Simulation summary

PET-OMAD-S (machine-learned potential) gives ZnInAlSeS$_3$ [P1, No. 1] a Voigt–Reuss–Hill shear modulus of 23.03 GPa, a VRH Young's modulus of 58.04 GPa, a maximum phonon frequency at Γ (simulation cell) of 433.2 1/cm, a ZnInAlS$_4$–ZnInAlSe$_4$ mixing energy (I-4 endmembers as reference) of 2.604 meV atom⁻¹, a Poisson's ratio (Hill) of 0.260 and a longitudinal sound velocity v$_l$ (polycrystalline) of 4.232 km/s.

MACE-MPA-0 (machine-learned potential) gives V$_5$WC$_3$ [P3m1, No. 156] a Voigt–Reuss–Hill shear modulus of 92.17 GPa, a VRH Young's modulus of 246.5 GPa, an elastic constant C$_{11}$ of 407.7 GPa, an elastic constant C$_{12}$ of 164.3 GPa, an elastic constant C$_{13}$ of 176.4 GPa and an elastic constant C$_{33}$ of 418.5 GPa.